First-principles data

Formula  Space group  Theory  Result
monoclinic TaWRu4Rh2  C2/m, No. 12  GGA-PBEsol  mean density of states in a window of roughly ±0.2 eV centred on EF 0.863 states/eV per atom; G_Hill 159.3 GPa; aggregate Young's modulus Y (VRH) 409.6 GPa; Poisson's ratio (Hill) 0.286; longitudinal sound velocity vl (polycrystalline) 6.076 km s⁻¹; polycrystalline shear wave velocity 3.328 km s⁻¹
monoclinic Pt5Sn  C2/m, No. 12  r²SCAN  cell volume per atom 16.0 Å^3/atom